First-principles data

[r2SCAN+rVV10] Ca2PbBr6, Se replacing Br (Se_{Br}) (next to 1 Ca and 2 Pb) in a sheet, 1 in 18: computed widest gap near the Fermi level = 3.124 eV, computed gap between filled and empty levels = 0.319 eV
[HSE06 hybrid DFT] Ca4PbTe5(100) slab (I4/mmm), 4.5 Å film: ionization energy = 5.37 eV
[HSEsol] Pd3Sb2(010) slab (Ibam), 16.3 Å film: work function = 4.72 eV
[DFT-LDA] LaBi3(100) slab (I4/mmm), 9.4 Å film: work function = 3.91 eV
[HSE06 hybrid DFT] In4GeS3(100) slab (I4/mmm), 8.4 Å film: work function = 4.11 eV
[r2SCAN+SOC] Ga3NAsSb (Imm2) (remark: doubtful: it includes the strain energy of another functional's geometry): formation energy = -0.06 eV/atom
[DFT-LDA] Cu2ZnGa2S5 (Cm): volume = 18.1 Å³/atom
[DFT (PBEsol)] Ag5F6(010) slab (C2/m), 9.7 Å film: surface energy = 0.65 J/m2
[PET-OMAD-S+D3(BJ) (machine-learned potential)] Cd4SeS2Te (Cm): volume = 26.9 Å³/atom
[WC] RhPtNiAl3 (P4mm): density of states within about 0.4 eV of the Fermi level = 0.392 states/eV per atom
[DFT (PBEsol)] Hf4ZnInC2 (P-6m2), neutral Zn antisite on the Hf site (Zn_{Hf}) (site 1 of 2), 32-atom cell: density of states within about 0.4 eV of the Fermi level = 0.513 states/eV per atom
[N12] Ir8Ni(110) slab (I4/mmm), 11.4 Å film: work function = 5.25 eV
[HSE06 hybrid DFT] PtPd2Ag6(100) slab (C2/m), 12.7 Å film: work function = 4.21 eV
[r2SCAN meta-GGA] LaGaTeS (Pm): hole mass (harmonic mean over directions) = 0.435 m_e, shear modulus (Hill average) = 28.23 GPa, Young's modulus (Hill average) = 69.82 GPa, Poisson's ratio (Hill average) = 0.236, longitudinal speed of sound in a polycrystal = 3.766 km/s, transverse speed of sound in a polycrystal = 2.212 km/s
[vdW-DF-cx] Ge7Si9 (Cm), P replacing Si (P_{Si}) (site 9 of 9), 1 in 27: computed gap between filled and empty levels = 0.000 eV
[DFT (PBEsol)] Ti6Pb2O (P-3m1), Ge replacing Pb (Ge_{Pb}), 1 in 6: lattice constant a = 5.889 Å, lattice constant c = 4.734 Å, mean distance from the doped site to its 12 nearest neighbours = 2.857 Å, change in volume per atom = -2.089 %
[AK13] Mg2Cd2S3Se (R3m), neutral Mg vacancy (V_{Mg}) (next to 3 S and 1 Se), 32-atom cell (remark: doubtful: the moment doesn't fit the electron count, so bands are partly filled on this k-mesh): net spin moment of the cell = 1.566 μB, largest spin moment on one atom = 0.298 μB
[DFT (PBEsol)] Pd2Al (Pnma), (001) surface, 11.7 Å film: work function = 4.53 eV
[vdW-DF2] Cr4Ni (Fmmm), (010) surface, 7.7 Å film: density of states within about 0.2 eV of the Fermi level = 1.222 states/eV per atom
[DFT (PBEsol)] RuAl6 (Cmcm), Mg replacing Ru (Mg_{Ru}), 1 in 4: substitution energy = 4.03 eV
[HSE06 hybrid DFT] TaRu3Co2Al4(010) slab (Amm2), 4.2 Å film (remark: doubtful: it includes the strain energy of another functional's geometry): surface energy = 2.34 J/m2
[DFT-LDA] Ni7SiAl8 (I4/mmm), close pair: density of states within about 0.4 eV of the Fermi level = 0.327 states/eV per atom
[HISS] SrPd2Ga (C2/m): density of states within about 0.4 eV of the Fermi level = 0.315 states/eV per atom
[SevenNet-l3i5 (machine-learned potential)] Hf6GaBi2 (P-62m) (remark: doubtful: it relaxed to a cell whose proportions differ from the given one's by over 8%): formation energy = -0.25 eV/atom
[r2SCAN meta-GGA] AgCuSnTe3 (P21/m) (remark: doubtful: it includes the strain energy of another functional's geometry): formation energy = -0.07 eV/atom
[r2SCAN+SOC] YZrSb (I4/mmm), neutral Y vacancy (V_{Y}), 30-atom cell, from the pure elements (remark: doubtful: it includes the strain energy of another functional's geometry): formation energy = 2.72 eV
[r2SCAN meta-GGA] NbMoCo5Pt (P1) (remark: doubtful): volume = 12.4 Å³/atom
[MS1] YScNb3C4 (Cm): computed band gap = 0.00 eV
[HSE06 hybrid DFT] Ti3TaIn2 (P-3m1), (10-10) surface, 12.1 Å film: computed band gap = 0.00 eV
[DFT (PBEsol)] Y2CS (R-3m), Si replacing C (Si_{C}), 1 in 7: density of states within about 0.4 eV of the Fermi level = 0.205 states/eV per atom
[DFT-LDA] YInSe2 (R3m), neutral O interstitial, 28-atom cell, from the pure elements (remark: doubtful: it includes the strain energy of another functional's geometry): formation energy = -2.81 eV
[DFT (PBEsol)] TaRu (C2/c): density of states within about 0.4 eV of the Fermi level = 0.741 states/eV per atom